First-principles data

Q: What does r2SCAN+rVV10 give for the (100) surface plane of SbSc4Te3 (I4/mmm) (SbSc4Te3-terminated, with SbSc4Te3 beneath)?
A: The outer atoms move out from slab middle (Sc) is -0.18 Å, the outer atoms move out from slab middle (Te) is 0.19 Å and the outer atoms move out from slab middle (Sb) is 0.19 Å.

Q: What does DFT (r2SCAN) give for the (0001) surface of Hf5NiSn3 (P63/mcm) (ending in half a plane of Hf2Ni over Hf3Sn3)?
A: The outer atoms move out from slab middle (Hf) is -0.19 Å and the outer atoms move out from slab middle (Ni) is -0.04 Å.

Q: What does DFT (r2SCAN) give for the (001) surface plane of beta-hafnium molybdate (O-terminated, with O and O beneath)?
A: The outer atoms move out from slab middle (O) is 0.06 Å.

Task: estimate the r2SCAN+rVV10 result for the (011) surface of K2CdSb(SH)S3 (P-1) (ending in K over SH and S).
Answer: outer atoms move out from slab middle (K) -0.24 Å

Task: estimate the r2SCAN+U+rVV10 result for the (010) surface of Mn(SO4)2 (C2/m) (ending in 2 O over MnS2O4).
Answer: outer atoms move out from slab middle (O) 0.03 Å

Q: What does DFT (r2SCAN) give for the (011) surface plane of Co3P2Y (Pmmn) (CoP-terminated, with Co beneath)?
A: The outer atoms move out from slab middle (P) is -0.19 Å and the outer atoms move out from slab middle (Co) is -0.04 Å.

Task: estimate the r2SCAN+rVV10 result for the (10-1) surface plane of Ca5GeSe6 (C2/m) (Ca5GeSe6-terminated, with Ca5GeSe6 beneath).
Answer: outer atoms move out from slab middle (Se) 0.03 Å, outer atoms move out from slab middle (Ca) -0.08 Å and outer atoms move out from slab middle (Ge) -0.19 Å

Q: What does DFT (r2SCAN) give for the (010) surface plane of AlBaLaO4 (P212121) (terminated by half a layer of La2O2, with BaO, pattern: 1 of 2 that end so beneath)?
A: The outer atoms move out from slab middle (La) is -0.18 Å and the outer atoms move out from slab middle (O) is -0.02 Å.

Task: estimate the r2SCAN+rVV10 result for the (0001) surface plane of Sb2Se2Te (R-3m) (Se-terminated, with Sb beneath).
Answer: outer atoms move out from slab middle (Se) -0.01 Å

Task: estimate the DFT (r2SCAN) result for the (100) surface plane of vanadium dihydride (VH2) (I4/mmm) (terminated by half a layer of VH2, with VH2 beneath).
Answer: outer atoms move out from slab middle (H) 0.12 Å and outer atoms move out from slab middle (V) -0.15 Å

Q: What does r2SCAN+rVV10 give for the (110) surface plane of HgSe4SnTl2 (I-42m) (terminated by half a layer of Tl, with Se beneath)?
A: The outer atoms move out from slab middle (Tl) is -0.36 Å.

Task: estimate the r2SCAN+rVV10 result for the (001) surface plane of BaCuLaTe3 (Pnma) (Ba-terminated, with Te beneath).
Answer: outer atoms move out from slab middle (Ba) -0.68 Å

Q: What does DFT (r2SCAN) give for the (104) surface plane of Al4CoMn3 (P4/mmm) (Al4CoMn3-terminated, with Al4CoMn3 beneath)?
A: The outer atoms move out from slab middle (Al) is 0.10 Å, the outer atoms move out from slab middle (Mn) is 0.00 Å and the outer atoms move out from slab middle (Co) is 0.02 Å.

Q: What does DFT (r2SCAN) give for the (201) surface plane of Mn2S4Sn (Cmmm) (Mn2S4Sn-terminated, with Mn2S4Sn beneath)?
A: The outer atoms move out from slab middle (Sn) is -0.19 Å and the outer atoms move out from slab middle (Mn) is -0.21 Å.

Q: What does DFT (r2SCAN) give for the (10-10) surface plane of Mg3Sn (P63/mmc) (MgSn-terminated, with 2 Mg beneath)?
A: The outer atoms move out from slab middle (Mg) is 0.02 Å and the outer atoms move out from slab middle (Sn) is -0.07 Å.

Task: estimate the DFT (r2SCAN) result for the (100) surface plane of O8SiSn6 (F-43m) (terminated by half a layer of Sn, with 2 O beneath).
Answer: outer atoms move out from slab middle (Sn) -0.15 Å